Task: estimate the DFT (r2SCAN) result for Er₂ZrNi₂ (#2).
Answer: formation energy -0.34 eV atom⁻¹

Q: What does r²SCAN+U give for KFeAs₂O₇ (#14)?
A: The formation energy is -1.67 eV atom⁻¹.